Computed values

Q: What does PBEsol+DMFT give for Zr2TiSe3Te3 (P3m1) (at a pressure of 4.5 GPa)?
A: The largest persistent d-electron local moment in the paramagnet is 0.095 μB, the largest instantaneous d-electron local moment is 1.546 μB and the quasiparticle mass renormalisation is 1.053.